Simulation summary

La4N2S3 (Pnnm) by r²SCAN -> root mean square displacement (RMSD) of La along the crystallographic a axis at 298 K 0.097 Å, rms displacement u_rms of La along [010] at T = 298 K 0.077 Å, root mean square atomic displacement (La, ∥ c, 298 K) 0.074 Å, root mean square displacement (RMSD) of N along the crystallographic a axis at 298 K 0.100 Å, rms displacement u_rms of N along [010] at T = 298 K 0.085 Å, root mean square atomic displacement (N, ∥ c, 298 K) 0.090 Å
La3YO6 (Ia-3), for T = 600 K by r²SCAN -> lattice thermal conductivity (kL) 3.3 W/(m K), lattice thermal conductivity κ_pure of isotopically pure material 3.3 W/(m K), κph with boundary scattering for 100 nm grains 2.5 W/(m K), lattice contribution to the thermal diffusivity 1.5 mm²/s, CV per unit volume 2.27 MJ/(m³ K), anharmonic phonon line width in % of frequency (heat-capacity-weighted average) 4.9